First-principles data

Crystal & Symmetry & Functional & Result \\
\hline
Fr2KPdF6 & I4/mmm & r2SCAN & ⟨V_Bader⟩(Fr) 37.6 Å3; ⟨V_Bader⟩(K) 18.0 Å3; ⟨V_Bader⟩(Pd) 12.1 Å3; ⟨V_Bader⟩(F) 15.3 Å3 \\
Pd₂CuAl & P4/mmm & r2SCAN & ⟨V_Bader⟩(Pd) 18.5 Å3; ⟨V_Bader⟩(Cu) 11.4 Å3; ⟨V_Bader⟩(Al) 5.9 Å3 \\
V₃CrAl & C2/m & r2SCAN & ⟨V_Bader⟩(V) 13.0 Å3; ⟨V_Bader⟩(Cr) 14.9 Å3; ⟨V_Bader⟩(Al) 14.6 Å3 \\
CuMnVO4 & Cmcm & r2SCAN+U & ⟨V_Bader⟩(Cu) 12.1 Å3; ⟨V_Bader⟩(Mn) 9.6 Å3; ⟨V_Bader⟩(V) 7.5 Å3; ⟨V_Bader⟩(O) 12.9 Å3 \\
Sr₂Mg₃Ga & R3̄m & r2SCAN & ⟨V_Bader⟩(Sr) 23.3 Å3; ⟨V_Bader⟩(Mg) 26.2 Å3; ⟨V_Bader⟩(Ga) 46.4 Å3 \\
Ni4GaAl & C2/m & r2SCAN & ⟨V_Bader⟩(Ni) 12.8 Å3; ⟨V_Bader⟩(Ga) 11.3 Å3; ⟨V_Bader⟩(Al) 5.4 Å3 \\
Y₈ZnTe₄Se₃ & R3̄m & r2SCAN+rVV10 & ⟨V_Bader⟩(Y) 16.9 Å3; ⟨V_Bader⟩(Zn) 33.4 Å3; ⟨V_Bader⟩(Te) 39.9 Å3; ⟨V_Bader⟩(Se) 32.3 Å3 \\
PdCuZn & I4mm & r2SCAN & ⟨V_Bader⟩(Pd) 16.3 Å3; ⟨V_Bader⟩(Cu) 11.9 Å3; ⟨V_Bader⟩(Zn) 11.4 Å3 \\
Zr₂CuAu & P4mm & r2SCAN & ⟨V_Bader⟩(Zr) 17.0 Å3; ⟨V_Bader⟩(Cu) 16.2 Å3; ⟨V_Bader⟩(Au) 23.1 Å3 \\
BeCl₂ & I4₁/acd & r2SCAN & ⟨V_Bader⟩(Be) 1.8 Å3; ⟨V_Bader⟩(Cl) 32.0 Å3 \\
PdPtGa4 & P4/mmm & r2SCAN & ⟨V_Bader⟩(Pd) 20.6 Å3; ⟨V_Bader⟩(Pt) 23.8 Å3; ⟨V_Bader⟩(Ga) 14.9 Å3 \\
Ba₂CeNbO₆ & I4/m & r2SCAN+U & ⟨V_Bader⟩(Ba) 23.6 Å3; ⟨V_Bader⟩(Ce) 17.0 Å3; ⟨V_Bader⟩(Nb) 8.9 Å3; ⟨V_Bader⟩(O) 14.4 Å3 \\
YGaIrO₆ & P3̄1c & r2SCAN & ⟨V_Bader⟩(Y) 12.8 Å3; ⟨V_Bader⟩(Ga) 6.9 Å3; ⟨V_Bader⟩(Ir) 10.5 Å3; ⟨V_Bader⟩(O) 13.2 Å3 \\
Tl₂ThSnS₄ & P2/m & r2SCAN+rVV10 & ⟨V_Bader⟩(Tl) 30.7 Å3; ⟨V_Bader⟩(Th) 21.2 Å3; ⟨V_Bader⟩(Sn) 22.4 Å3; ⟨V_Bader⟩(S) 29.0 Å3 \\
YSc₃Ir₂ & Pmc2₁ & r2SCAN & ⟨V_Bader⟩(Y) 16.3 Å3; ⟨V_Bader⟩(Sc) 12.1 Å3; ⟨V_Bader⟩(Ir) 36.6 Å3 \\
AgMgPuCl₆ & P3̄1c & r2SCAN+U & ⟨V_Bader⟩(Ag) 20.6 Å3; ⟨V_Bader⟩(Mg) 5.5 Å3; ⟨V_Bader⟩(Pu) 20.6 Å3; ⟨V_Bader⟩(Cl) 30.8 Å3 \\
Sr₄Zn₃In & Pmm2 & r2SCAN & ⟨V_Bader⟩(Sr) 24.5 Å3; ⟨V_Bader⟩(Zn) 38.7 Å3; ⟨V_Bader⟩(In) 46.1 Å3 \\
Cs4AgAuP2 & C2/m & r2SCAN+rVV10 & ⟨V_Bader⟩(Cs) 36.0 Å3; ⟨V_Bader⟩(Ag) 27.2 Å3; ⟨V_Bader⟩(Au) 31.0 Å3; ⟨V_Bader⟩(P) 33.2 Å3 \\
Nb₄Rh₃Ir & Pmmm & r2SCAN & ⟨V_Bader⟩(Nb) 13.4 Å3; ⟨V_Bader⟩(Rh) 17.6 Å3; ⟨V_Bader⟩(Ir) 19.2 Å3 \\
Rb₄Ce₃PaS₈ & R3̄m & r2SCAN+rVV10 & ⟨V_Bader⟩(Rb) 28.0 Å3; ⟨V_Bader⟩(Ce) 21.1 Å3; ⟨V_Bader⟩(Pa) 21.5 Å3; ⟨V_Bader⟩(S) 33.8 Å3 \\
RbKAgF₆ & Cm & r2SCAN & ⟨V_Bader⟩(Rb) 23.0 Å3; ⟨V_Bader⟩(K) 19.3 Å3; ⟨V_Bader⟩(Ag) 11.0 Å3; ⟨V_Bader⟩(F) 14.7 Å3 \\
Sr₃MoN₄ & Pbca & r2SCAN & ⟨V_Bader⟩(Sr) 18.7 Å3; ⟨V_Bader⟩(Mo) 11.9 Å3; ⟨V_Bader⟩(N) 19.9 Å3 \\
La2MnRh4Ge3 & P-4m2 & r2SCAN & ⟨V_Bader⟩(La) 20.8 Å3; ⟨V_Bader⟩(Mn) 12.9 Å3; ⟨V_Bader⟩(Rh) 20.3 Å3; ⟨V_Bader⟩(Ge) 16.7 Å3 \\
Ti₃Nb₃GeSi₂ & P6̄2m & r2SCAN & ⟨V_Bader⟩(Ti) 10.7 Å3; ⟨V_Bader⟩(Nb) 17.1 Å3; ⟨V_Bader⟩(Ge) 20.7 Å3; ⟨V_Bader⟩(Si) 20.1 Å3 \\